{"formula": "GeSi4C5", "sg": "No. 160", "case": "neutral silicon monovacancy (site 3 of 4), 40-atom cell, from the pure elements", "xc": "PBE", "formation energy E_f [eV]": 6.98}
{"formula": "SrCaSi (strontium calcium silicide)", "sg": "No. 62", "xc": "HSE06", "theoretical Eg (direct) [eV]": 0.871}
{"formula": "Mg-Li compound MgLi", "sg": "No. 166", "xc": "PBEsol", "lattice parameter a [Å]": 4.819, "c lattice constant [Å]": 5.918, "ρ [g/cm^3]": 1.308, "nearest-neighbor distance averaged over all atoms [Å]": 2.952, "average distance from Li to its 8 nearest neighbors [Å]": 2.954}
{"formula": "Al3BN4", "case": "atomically thin sheet", "xc": "PBE+D3", "remark": "doubtful: the cell and its end members may not have kept one structure", "alloy formation energy referenced to the corresponding BN and AlN sheets [meV atom⁻¹]": 193.2}
{"formula": "GeSnO4", "sg": "No. 65", "case": "bismuth dopant on a germanium site, 1 in 4", "xc": "PBE", "remark": "doubtful: it includes the strain energy of another functional's geometry", "substitution energy E_sub [eV]": 2.42}
{"formula": "Ni2PAs", "sg": "P3m1", "case": "neutral P vacancy, 36-atom cell, from the pure elements", "xc": "LDA", "remark": "doubtful: it includes the strain energy of another functional's geometry", "formation energy E_f [eV]": 1.04}
{"formula": "Ti5C2N3", "sg": "No. 12", "case": "(100) slab, 10.1 Å film", "xc": "PET-MAD-S 1.6 (machine-learned potential)", "surface formation energy [J m⁻²]": 2.11}
{"formula": "TlGaSSe", "case": "neutral sulfur-on-selenium antisite defect in a sheet, 36-atom cell", "xc": "SCAN", "theoretical largest Eg near the Fermi energy [eV]": 0.687, "theoretical HOMO-LUMO energy gap ΔEHL [eV]": 0.687}